{"formula": "anti-ReO3-type Na3N", "xc": "hybrid DFT (HSE06)", "mean density of states in a window of roughly ±0.4 eV centred on E_F [states/eV per atom]": 0.611}
{"formula": "HfTiIr4Zn2", "sg": "No. 123", "case": "zirconium-for-titanium substitution (Zr_{Ti}), site fraction 1/4", "xc": "OFR2", "remark": "doubtful: the average over energy may be far from the value at the Fermi level itself, and can even change the other way", "mean density of states in a window of roughly ±0.4 eV centred on E_F [states/eV per atom]": 0.207}
{"formula": "Ba2LaZrO6", "sg": "No. 12", "case": "neutral missing barium atom (v_{Ba}), cell size N_atoms = 30", "xc": "r²SCAN+SOC", "remark": "doubtful: the cells may differ in a second way, such as a distortion that only some of them made, so their differences needn't come from the stated change", "mean density of states in a window of roughly ±0.4 eV centred on E_F [states/eV per atom]": 0.858}
{"formula": "Ti2TlInSn2", "sg": "Pm", "xc": "DFT (PBEsol)", "mean density of states in a window of roughly ±0.4 eV centred on E_F [states/eV per atom]": 0.610}
{"formula": "C15 ZrMo2", "sg": "No. 227", "xc": "LAK", "mean density of states in a window of roughly ±0.4 eV centred on E_F [states/eV per atom]": 0.547}
{"formula": "In4AlN2As3", "sg": "No. 8", "case": "tin-for-indium substitution (Sn_{In}) (next to 4 As), site fraction 1/12", "xc": "GAM", "mean density of states in a window of roughly ±0.4 eV centred on E_F [states/eV per atom]": 0.110}
{"formula": "HfNbN2", "sg": "No. 187", "xc": "HSE12s", "mean density of states in a window of roughly ±0.4 eV centred on E_F [states/eV per atom]": 0.243}
{"formula": "Ba2CoAgN", "sg": "P4/mmm", "xc": "hybrid DFT (HSE06)", "mean density of states in a window of roughly ±0.4 eV centred on E_F [states/eV per atom]": 0.407}
{"formula": "Zr3In", "sg": "No. 194", "case": "neutral antisite indium on the zirconium sublattice (In_{Zr}) (site 2 of 2), cell size N_atoms = 32", "xc": "DFT (r2SCAN)", "remark": "doubtful: the average over energy may be far from the value at the Fermi level itself, and can even change the other way", "mean density of states in a window of roughly ±0.4 eV centred on E_F [states/eV per atom]": 0.912}
{"formula": "Nb2MoN3", "sg": "No. 187", "case": "neutral missing molybdenum atom (v_{Mo}), cell size N_atoms = 48", "xc": "TM", "mean density of states in a window of roughly ±0.4 eV centred on E_F [states/eV per atom]": 0.334}
{"formula": "Ga3B5N4As4", "sg": "No. 8", "xc": "AM05", "remark": "doubtful", "mean density of states in a window of roughly ±0.4 eV centred on E_F [states/eV per atom]": 0.130}
{"formula": "MgCoZn12", "sg": "C2/m", "xc": "DFT (PBEsol)", "mean density of states in a window of roughly ±0.4 eV centred on E_F [states/eV per atom]": 0.264, "Voigt–Reuss–Hill shear modulus [GPa]": 43.50, "aggregate Young's modulus Y (VRH) [GPa]": 113.2, "VRH Poisson's ratio": 0.301, "isotropic aggregate V_P [km s⁻¹]": 4.570, "aggregate shear-wave velocity V_S [km s⁻¹]": 2.438}
{"formula": "HfPdBi", "sg": "No. 189", "xc": "DFT (PBEsol)", "mean density of states in a window of roughly ±0.4 eV centred on E_F [states/eV per atom]": 0.621}
{"formula": "Bi10Te3", "sg": "No. 166", "xc": "optPBE-vdW", "mean density of states in a window of roughly ±0.4 eV centred on E_F [states/eV per atom]": 0.175}
{"formula": "Ta5Ti6NbAl12", "sg": "No. 139", "xc": "hybrid DFT (HSE06)", "mean density of states in a window of roughly ±0.4 eV centred on E_F [states/eV per atom]": 0.464}
{"formula": "YAl6", "sg": "No. 125", "case": "lanthanum-for-yttrium substitution (La_{Y}), site fraction 1/4", "xc": "r²SCAN+D3(BJ)", "mean density of states in a window of roughly ±0.4 eV centred on E_F [states/eV per atom]": 0.262}